1. Na2MgSiSe4 (space group I-42m, #121), using the Na2CdSiSe4 cell parameters: r2SCAN meta-GGA static k value 14
2. Cd2InN (space group P63/mmc, #194): HSE06 hybrid DFT (remark: doubtful: it includes the strain energy of another functional's geometry) E_f 0.5 eV/atom
3. ZrSn2S3Se3 (space group P3m1, #156), uniaxially strained by +1.5% along [11-20]: r²SCAN+D3(BJ) ⟨ε⊥⟩ -0.371 %
4. WSi3C4 (space group Amm2, #38), (001) in-plane biaxial strain of -4.5%, no out-of-plane cell relaxation: HSE06 hybrid DFT N(E) within ~0.2 eV of EF 0.122 states/eV per atom, strain energy Es 80.08 meV per atom, avg. in-plane stress (+ = tension) -28.35 GPa
5. Ta2SiC (space group P63/mmc, #194): DFT (PBEsol) E_f -0.6 eV/atom
6. ordered Sr0.5Ca0.5S (space group R-3m, #166): PET-MAD-S 1.6 (machine-learned potential) (remark: without LO-TO splitting) ω_max(Γ) 261 cm⁻¹
7. wolframite-type nickel molybdate, (001) in-plane biaxial strain of -3%, no out-of-plane cell relaxation: HSE06 hybrid DFT (remark: not the ground state) lowest ω_opt(Γ) (< 0 if imaginary) 118.2 cm⁻¹
8. D022 TaPd3 (space group I4/mmm), +1.2% uniaxial strain along [100]: HSE06 hybrid DFT lowest ω_opt(Γ) (< 0 if imaginary) 118.2 cm⁻¹
9. Ba3As2P (space group P-62m, #189): PET-OMAD-S+D3(BJ) (machine-learned potential) (remark: without LO-TO splitting) ω_max(Γ) 425 cm⁻¹
10. ordered Sc0.75Ga0.25N (space group Cmmm, #65): r²SCAN+rVV10 cell volume per atom 11 Å^3/atom
11. LuYO3 (space group P21/m, #11): r²SCAN+D3(BJ) static k value 12
12. Ca2Zn5O7 (space group R3m, #160): r2SCAN meta-GGA (remark: without LO-TO splitting) ω_max(Γ) 638 cm⁻¹
13. MgZn5Te6 (space group P3m1, #156): GW (G₀W₀@HSE06) calculated minimum direct energy gap 2.755 eV
14. ordered Ba0.25Ca0.75Ge2 (space group R32, #155): DFT-LDA calculated bandgap 0.0 eV
15. LiAgGa2Se4 (space group I-42m, #121), using the LiAgGa2S4 cell parameters: DFT (PBEsol) (remark: doubtful) mean clamped-ion dielectric constant 7.519, direction-averaged n(0) 2.742
16. KCdTlCl6 (space group P312, #149): rev-vdW-DF2 calculated minimum direct energy gap 2.241 eV
17. Rb2NaAgTiS4 (space group C222): HLE17 electron band mass 2.37 m_e
18. Si2CN4 (space group Aea2, #41): r²SCAN+D3(BJ)-ATM lowest ω_opt(Γ) (< 0 if imaginary) 96.09 cm⁻¹, mean clamped-ion dielectric constant 3.348, direction-averaged n(0) 1.830
19. Ta2WAl9 (space group Fmmm): MACE-MPA-0 (machine-learned potential) bulk modulus 161 GPa
20. PbCO2Cl (space group C2/m, #12): DFT (PBEsol) lowest ω_opt(Γ) (< 0 if imaginary) 35.44 cm⁻¹, mean clamped-ion dielectric constant 4.744, direction-averaged n(0) 2.178
21. ordered Cd0.8Zn0.2Te (space group R3m, #160): mBJ calculated bandgap 1.7 eV; vs measured: Cd0.8Zn0.2Te (alloy, F-43m): optical gap 1.57 eV (300 K, transmission cut-on energy, optical transmission)
22. MgPbCdSnTe4 (space group P2/m): revTPSS (remark: doubtful: it includes the strain energy of another functional's geometry) E_f -0.5 eV/atom
23. MgZrPbO5 (space group P-1, #2): SevenNet-0 (machine-learned potential) GH 47.23 GPa, Young's modulus (Voigt–Reuss–Hill average) 125.3 GPa, Poisson's ratio νH in the Hill approximation 0.327, vL (polycrystal) 5.396 km/s, transverse wave speed cT in a polycrystalline solid 2.737 km/s, Debye temperature from elastic constants 385.9 K
24. SrPb5Te6 (space group C2/m, #12), at 1.5 GPa: r2SCAN meta-GGA cell length a 7.958 Å, length of lattice vector b 13.78 Å, cell parameter along the c axis 7.958 Å, density 7.625 g/cm³, avg. NN distance rNN 3.231 Å, shortest center-to-vertex distance in the Te coordination polyhedron 3.222 Å
25. ordered Cd0.2Zn0.8Se0.4Te0.6 (space group R3m, #160), uniaxially strained by +2% along [1-100]: HSE06 hybrid DFT (remark: without LO-TO splitting) ω_max(Γ) 222 cm⁻¹
26. Pt5ZnSe (space group P4/mmm, #123): DFT-LDA E_f -0.1 eV/atom
27. CdZn2S3 (space group Cmc21, #36): PET-MAD-S 1.6 (machine-learned potential) cell volume per atom 21 Å^3/atom
28. ScInN2 (space group Pmm2): PET-OMat-S (machine-learned potential) (remark: without LO-TO splitting) ω_max(Γ) 588 cm⁻¹
29. Ca2Zn3SSe4 (space group R3m): LDA+U electron band mass 0.17 m_e
30. SrCu2O2 (space group I41/amd, #141), +2% axial strain along [001] at fixed cross-section: B1WC calculated minimum direct energy gap 3.113 eV; vs measured: unstrained SrCu2O2 (tetragonal, I41/amd): optical gap 3.3 eV (direct, approximate)
31. ordered In0.5Ga0.5P0.25As0.75 (space group P3m1, #156): PET-MAD-S 1.6 (machine-learned potential) lowest ω_opt(Γ) (< 0 if imaginary) 40.60 cm⁻¹
32. Fe3Cu (space group I4/mmm, #139): r²SCAN+SOC N(E) within ~0.2 eV of EF 0.608 states/eV per atom, max. atomic spin moment ms 2.864 μB, largest orbital moment magnitude on any atom 0.046 μB